DFT results

compound  space group  system  functional  remark  result  expt.
Ag5Pb2O6  P-31m, trigonal  Ga-for-Pb substitution (GaPb), 1 in 4  DFT-PBEsol  -  density of states N(E) averaged over approximately E_F ± 0.4 eV 0.077 states/eV per atom  -
(0 1 0) Pt2GeSi surface  P21/m, monoclinic  3.7 Å film  DFT-PBE  -  vacuum work function 4.81 eV  -
NiCu2  Fm-3m, cubic  -  DFT-PBE  -  lattice parameter a 5.491 Å  -
NiAl2  Immm  (001) surface, 4.0 Å film  MACE-MPA-0 (machine-learned potential)  -  surface energy σ 1.33 J/m^2  -
Ge2SSe  P21/m  sheet, 1 layer  DFT (LDA)  -  electron affinity χ 3.65 eV  -
InScGaAlO6  Cm  -  DFT-PBE  -  energy of mixing ΔE_mix (reference states: InGa2AlO6 and InSc2AlO6, both in space group Cm) -53.96 meV/atom  -
(1 0 0) orthorhombic ruthenium diboride surface  -  4.3 Å film  DFT-PBEsol  -  surface energy σ 3.09 J/m^2  -
vanadium(IV) oxide  -  (100)-oriented film, about 9 Å thick, with Se for the outermost O  PBEsol+U  doubtful  vacuum work function 5.30 eV  -
Zn3Cd2S4Se  Cm  -  PET-MAD-S 1.6 (machine-learned potential)  -  volume per atom 22.3 Å³/atom  -
MgH2MoO5  P-1, triclinic  neutral missing O atom (VO) (site 3 of 5), 36-atom cell  RPBE  -  computed largest spacing between adjacent energy levels near the Fermi level 2.770 eV; computed occupied-unoccupied gap 1.069 eV  -
(1 0 0) C54 titanium digermanide surface  -  3.7 Å film  BLYP  -  density of states N(E) averaged over approximately E_F ± 0.2 eV 0.655 states/eV per atom  -
(1 0 0) PtNiAl2 surface  Pmn21, orthorhombic  6.2 Å film  DFT-PBEsol  -  vacuum work function 4.79 eV  -
(0 0 1) rock salt aluminium nitride surface  -  4.0 Å film  HSE06+D3(BJ)  -  electron affinity χ 1.53 eV  AlN (phase not stated): electron affinity 1.9 eV (clean surface, approximate)
(0001) Mn3Ge surface  P63/mmc, hexagonal  8.2 Å film  DFT-PBEsol  -  degree of spin polarisation around E_F 49.13 %; largest single-site spin moment (m_max) 1.027 Bohr magnetons  -
rock-salt ScAs  Fm-3m  neutral Sc-on-As antisite, 32-atom cell, As-rich  DFT (LDA)  doubtful: it includes the strain energy of another functional's geometry  energy of formation 7.63 eV  -
(0 1 0) RuNi3N surface  C2/m, monoclinic  5.9 Å film  DFT-PBE  -  ⟨d_NN⟩ 1.834 Å; film thickness (nucleus to nucleus) 5.440 Å; shortest interatomic distance 1.729 Å  -
gallium(III) antimonide  -  neutral Li interstitial defect (Li_{i}), 32-atom cell, Sb-rich  DFT-PBE  doubtful: it includes the strain energy of another functional's geometry  energy of formation 0.12 eV  -
(11-20) titanium monoarsenide surface  P63/mmc, hexagonal  3.6 Å film  r2SCAN+rVV10  -  density of states N(E) averaged over approximately E_F ± 0.2 eV 0.656 states/eV per atom  -
Ge31P  I-43m  -  DFT-PBEsol  -  density of states N(E) averaged over approximately E_F ± 0.4 eV 0.198 states/eV per atom  -
(1 0 0) rutile tungsten(IV) oxide surface  -  12.5 Å film  revPBE  -  vacuum work function 5.64 eV  WO2 (P21/c): work function 4.95 eV
In3AlGaP3As2  Cm  -  PET-MAD-S 1.6 (machine-learned potential)  -  volume per atom 24.5 Å³/atom  -
(1 1 0) Al2PAs surface  Pmn21, orthorhombic  6.8 Å film  HSE06@PBE  -  computed smallest direct gap 2.627 eV  -
AlNbO4  Pbcn  neutral Nb-on-Al antisite, 48-atom cell  DFT-r2SCAN  -  average outward movement of the atoms coordinating the defect site 0.124 Å; maximum atomic displacement in the host lattice 0.254 Å  -
Co4GeSi3  R3, rhombohedral  -  DFT-r2SCAN  -  lattice parameter a 6.254 Å; c lattice constant 7.714 Å  -